With learned potential, on a structure that it relaxed and DFT didn't, we obtain for the Ni₂TaAl (110) surface (space group #225) a Cl adsorption energy from a machine-learned potential (structure relaxed with the same potential) of -2.31 eV, an OH adsorption energy from relaxation with a machine-learned potential of -1.57 eV and a difference in adsorption energies (Cl minus OH) from geometry optimisation with a machine-learned force field of -0.73 eV. Calculations on the CoB (010) surface (space group #63) with PET-MAD, on a structure that it relaxed and DFT didn't yield a Cl adsorption energy from a machine-learned potential (structure relaxed with the same potential) of -0.99 eV, an OH adsorption energy from relaxation with a machine-learned potential of 0.10 eV and a difference in adsorption energies (Cl minus OH) from geometry optimisation with a machine-learned force field of -1.10 eV. Calculations on the MgCuSb (210) surface (space group #62) with PET-MAD, on a structure that it relaxed and DFT didn't yield a Cl adsorption energy from a machine-learned potential (structure relaxed with the same potential) of -1.69 eV.